AuNiTaTi(110) slab [P4mm, #99], 4.5 Å film by HISS (remark: doubtful: it includes the strain energy of another functional's geometry) -> surface energy 2.23 J/m2
Ti2Ir2Co2ZnAl [P-4m2], neutral Ir-on-Ti antisite (site 2 of 2), 32-atom cell, from the pure elements by SevenNet-0 (machine-learned potential) -> defect formation energy 2.30 eV
RbAgI2 [I-4m2], neutral Ag interstitial, 36-atom cell by DD-r2SCANH -> theoretical widest gap near the Fermi level 2.737 eV, largest spin moment on one atom 0.186 μB
Y3Se2 [P-3m1, #164], S atom occupying a Se lattice site, 1 in 14 by DFT-PBEsol -> density of states within about 0.4 eV of the Fermi level 0.721 states/eV per atom
Cd4Zn3Te7 [Imm2], Sb substituting for Cd (site 4 of 4), 1 in 8 by DFT-r2SCAN (remark: doubtful) -> theoretical widest gap near the Fermi level 0.326 eV
Na2KP(100) slab [Pmmn, #59], 9.8 Å film by GW (G0W0@r2SCAN) -> theoretical band gap 1.15 eV
Ga2Zn2Pt2Mg [R-3m, #166], Al atom occupying a Pt lattice site, 1 in 8 by DFT-HSE06 -> density of states within about 0.4 eV of the Fermi level 0.246 states/eV per atom
Co2Fe3 [P4/mmm, #123] by DFT-PBEsol -> net moment 2.26 μB/atom